DFT results

formula & theory & remark & result \\
\hline
one H2S molecule on free-standing monolayer h-BN with a triangular nine-atom hole (six B and three N) whose 9 rim atoms each carry one H & HSE06-D3(BJ) on r2SCAN+rVV10 geometries & r2SCAN+rVV10 missed its lab check on the few such cases measured; partly strain, at r2SCAN+rVV10's lattice constant & energy of the penetration transition state with respect to the free gas 0.023 eV; E$_{a}$ for membrane permeation (from the physisorbed state) 0.39 eV \\
one NH$_{3}$ molecule on free-standing nanoporous graphene (one C6 ring removed, 6 pore-edge C atoms replaced by N) & rev-vdW-DF2 on r2SCAN+rVV10 geometries & r2SCAN+rVV10 missed its lab check on the few such cases measured; one such state, which may not be the lowest & energy relative to the free gas (dissociated and chemisorbed) -0.044 eV \\
one Xe atom on pristine 2D SiO$_{2}$ (freestanding hexagonal bilayer) & r2SCAN+rVV10 & r2SCAN+rVV10 missed its lab check on the few such cases measured & energy of the penetration transition state with respect to the free gas 3.13 eV; E$_{ad}$ at the equilibrium physisorption distance (negative means bound) -0.156 eV; energy at the in-pore minimum relative to the free gas 0.87 eV; E$_{a}$ for membrane permeation (from the physisorbed state) 3.29 eV; barrier E$_{b}$ from the well in the pore to the highest-energy point of the transit 2.26 eV \\
one He atom on free-standing graphene with a six-atom hole (one ring) whose 6 rim atoms each carry one H & HSE06-D3(BJ) on r2SCAN+rVV10 geometries & r2SCAN+rVV10 missed its lab check on the few such cases measured; partly strain, at r2SCAN+rVV10's lattice constant & energy of the penetration transition state with respect to the free gas 0.42 eV; E$_{a}$ for membrane permeation (from the physisorbed state) 0.44 eV \\
pristine free-standing h-BN monolayer with one He atom on its surface & HSE06-D3(BJ) on r2SCAN+rVV10 geometries & r2SCAN+rVV10 missed its lab check on the few such cases measured; partly strain, at r2SCAN+rVV10's lattice constant & energy of the penetration transition state with respect to the free gas 9.12 eV; E$_{a}$ for membrane permeation (from the physisorbed state) 9.14 eV \\
one H2 molecule on free-standing monolayer 1H-MoS2 with one S vacancy in the upper face & HSE06-D3(BJ) on r2SCAN+rVV10 geometries & r2SCAN+rVV10 missed its lab check on the few such cases measured; one such state, which may not be the lowest & energy relative to the free gas (dissociated and chemisorbed) -0.515 eV \\
one Xe atom on free-standing monolayer h-BN with a six-atom hole (one ring) whose 6 rim atoms each carry one H & rev-vdW-DF2 on r2SCAN+rVV10 geometries & r2SCAN+rVV10 missed its lab check on the few such cases measured; partly strain, at r2SCAN+rVV10's lattice constant & energy of the penetration transition state with respect to the free gas 2.64 eV; E$_{a}$ for membrane permeation (from the physisorbed state) 2.79 eV \\
isolated NH$_{3}$ molecule on defect-free, free-standing hexagonal bilayer SiO$_{2}$ & r2SCAN+rVV10 & r2SCAN+rVV10 missed its lab check on the few such cases measured & energy of the penetration transition state with respect to the free gas 0.78 eV; E$_{ad}$ at the equilibrium physisorption distance (negative means bound) -0.172 eV; energy at the in-pore minimum relative to the free gas -0.193 eV; E$_{a}$ for membrane permeation (from the physisorbed state) 0.95 eV; barrier E$_{b}$ from the well in the pore to the highest-energy point of the transit 0.97 eV \\